Pd<sub>3</sub>Te<sub>2</sub> (010) (Ibam), 21.9 Å thick by DFT-HSE06 -> work function 4.81 eV
Nb<sub>4</sub>Rh (R-3m), neutral vacant Nb site (Va<sub>Nb</sub>) (next to 5 Nb and 3 Rh), supercell of 35 atoms by HSE12 -> D(E) averaged from about 0.4 eV below to about 0.4 eV above E<sub>F</sub> 0.587 states/eV per atom
Al<sub>2</sub>S<sub>2</sub>Se (I4<sub>1</sub>md) by r2SCAN-L -> formation enthalpy -1.14 eV atom⁻¹
ZrTa<sub>2</sub>NbN<sub>4</sub> (11-20) (P-6m2), 7.5 Å thick by r2SCAN+D3(BJ) -> work function 3.99 eV
PtAg<sub>3</sub> (P-6m2), Mg-for-Ag substitution (Mg<sub>Ag</sub>) (next to 12 Ag), 16.7% Mg doping by BLYP -> D(E) averaged from about 0.4 eV below to about 0.4 eV above E<sub>F</sub> 0.387 states/eV per atom
ScPdAuAg (I-4m2) by HSEsol -> D(E) averaged from about 0.4 eV below to about 0.4 eV above E<sub>F</sub> 0.326 states/eV per atom
TiIrSi (Pnma) by BEEF-vdW -> D(E) averaged from about 0.4 eV below to about 0.4 eV above E<sub>F</sub> 0.659 states/eV per atom
Ca3LaY3Te8 (R-3m), neutral Ca vacancy, 30-atom cell by DFT-PBEsol -> D(E) averaged from about 0.4 eV below to about 0.4 eV above E<sub>F</sub> 0.253 states/eV per atom
Nb6FeSn (Pm-3), Zn substituting for Fe, 1 in 4 by DFT-r2SCAN -> D(E) averaged from about 0.4 eV below to about 0.4 eV above E<sub>F</sub> 0.978 states/eV per atom, DOS spin polarization near E<sub>F</sub> 15.06 %, net magnetic moment of the simulation cell (spin only) 3.633 Bohr magnetons, highest spin magnetic moment among all atomic sites 2.722 Bohr magnetons
LaCr<sub>2</sub>P<sub>2</sub> (101) (I4/mmm), 3.6 Å thick by DFT-r2SCAN (remark: doubtful) -> γ<sub>surf</sub> 1.12 J/m²
W<sub>8</sub>Cr (110) (I4/mmm), 13.2 Å thick by optB86b-vdW -> work function 5.06 eV
Cu2ZnSnSe4 (I-42m), Al substituting for Cu, 1 in 8 by DFT-HSE06 -> calculated widest DOS gap near the Fermi level E<sub>F</sub> 0.450 eV, calculated energy separation between the highest filled and lowest empty states 0.000 eV [expt.: undoped Cu2ZnSnSe4 (kesterite): band gap = 1.0 eV (direct)]
BaPd<sub>2</sub>InGe (P4/nmm) by HSEsol -> calculated E<sub>g</sub> 0.00 eV
MgSc<sub>4</sub>Al<sub>5</sub> (110) (P4/mmm), 8.9 Å thick by DFT (LDA) -> calculated E<sub>g</sub> 0.00 eV
MgHf<sub>3</sub>N (Cmcm), As-for-N substitution (As<sub>N</sub>), 25% As doping by DFT (LDA) -> D(E) averaged from about 0.4 eV below to about 0.4 eV above E<sub>F</sub> 0.603 states/eV per atom
Ca<sub>5</sub>LaN<sub>4</sub> (100) (C2/m), 7.6 Å thick by DFT-PBEsol -> γ<sub>surf</sub> 0.62 J/m²
TiTa<sub>2</sub>Ge<sub>3</sub>Si<sub>3</sub> (001) (C2), 6.7 Å thick by r2SCAN+rVV10 -> work function 4.40 eV
ilmenite-type ZnSiO3 (R-3) by DFT-PBEsol -> formation enthalpy -2.26 eV atom⁻¹ [expt.: ZnSiO3 (phase not stated): formation enthalpy = -1262 kJ/mol]
PbCdZn<sub>6</sub>Se<sub>8</sub> (P-42m), neutral vacant Se site (Va<sub>Se</sub>) (4-fold site), 32 atoms per supercell, pure elements as reference by BEEF-vdW (remark: doubtful: it includes the strain energy of another functional's geometry) -> formation energy 2.14 eV
Ba2MnO4 (I4/mmm) by r2SCAN+rVV10 (remark: not the ground state) -> formation enthalpy -2.74 eV atom⁻¹
YPt<sub>2</sub>B<sub>2</sub>C (yttrium platinum borocarbide) (I4/mmm) by DFT-r2SCAN -> D(E) averaged from about 0.4 eV below to about 0.4 eV above E<sub>F</sub> 0.304 states/eV per atom
GaAlAsSb (R3m) by DFT-PBEsol -> second-order elastic constant C<sub>44</sub> 29.85 GPa, Poisson's ratio ν<sub>H</sub> in the Hill approximation 0.268, estimated Vickers hardness (empirical correlation) 4.946 GPa, polycrystalline P-wave velocity 4.676 km s⁻¹, transverse acoustic velocity v<sub>T</sub> in polycrystalline form 2.633 km s⁻¹, Debye temperature from elastic constants 295.2 K
HfAu<sub>2</sub>Zn (Fm-3m) by DFT-r2SCAN -> D(E) averaged from about 0.2 eV below to about 0.2 eV above E<sub>F</sub> 0.395 states/eV per atom, mean Fermi velocity ⟨v<sub>F</sub>⟩ 7.622 10⁵ m/s
Sr<sub>3</sub>Ga<sub>3</sub>Ge<sub>2</sub>TaO<sub>14</sub> (P321), Fe-for-Ge substitution (Fe<sub>Ge</sub>), 1 of 4 replaced by DFT-HSE06 -> calculated energy separation between the highest filled and lowest empty states 2.357 eV, net magnetic moment of the simulation cell (spin only) 4 Bohr magnetons, highest spin magnetic moment among all atomic sites 3.171 Bohr magnetons
AlB2-type uranium disilicide (11-20), 4.0 Å thick by DFT (LDA) -> work function 4.13 eV [expt.: USi2 (phase not stated): work function = 3 eV (thermionic emission)]
Ag<sub>4</sub>CuS<sub>2</sub> (0001) (R-3m), 7.1 Å thick by DFT-PBEsol -> γ<sub>surf</sub> 0.18 J/m²
weberite-type Ag<sub>2</sub>ZnAlF<sub>7</sub>, Cd-for-Ag substitution (Cd<sub>Ag</sub>) (8-fold site), 1 of 8 replaced by DFT-r2SCAN -> lattice parameter a 7.178 Å, unit-cell parameter b 10.19 Å, unit-cell parameter c 7.608 Å, mean dopant-site bond length (CN = 8) 2.468 Å, volumetric strain based on volume per atom 0.296 %
Ca2Pt3AlGe4 (P-4m2), neutral H interstitial, 30-atom cell, from the pure elements by DFT-PBEsol -> formation energy 0.20 eV
SrPtO<sub>3</sub> (10-11) (R-3), 9.2 Å thick by DFT-r2SCAN -> γ<sub>surf</sub> 1.19 J/m²
AuIn<sub>3</sub>, (100) slab, ca. 10 Å thick by DFT (LDA) -> calculated E<sub>g</sub> 0.00 eV
CaAg2GaS4 (I-42m), O substituting for S, 1 in 16 by r2SCAN+D3(BJ) -> D(E) averaged from about 0.4 eV below to about 0.4 eV above E<sub>F</sub> 0.226 states/eV per atom
Hf<sub>2</sub>AsP (R-3m) by DFT-r2SCAN -> D(E) averaged from about 0.2 eV below to about 0.2 eV above E<sub>F</sub> 0.379 states/eV per atom, mean Fermi velocity ⟨v<sub>F</sub>⟩ 5.967 10⁵ m/s